DFT results

niobium molybdenum aluminum carbide (Nb3MoAl2C2) (#156), (11-20) slab, 6.1 Å film
functional: GGA-PBEsol
surface energy: 2.87 J/m²

Mg4Pt2Ga3, (100) film, about 14 Å thick (on the ordered crystal's own axes)
functional: GGA-PBEsol
density of states within about 0.2 eV of the Fermi level: 0.306 states/eV per atom